DFT results

According to rev-vdW-DF2//r²SCAN+rVV10, HfBr4 on amorphous SiO2 bearing 4.1 nm⁻² F (molecularly adsorbed at 0.69 per nm²) (remark: not checked against measurements; one small patch, and a learned potential made the glass; the surface is metastable, as it has a lower form) has an adsorption energy (negative if bound) of -0.42 eV.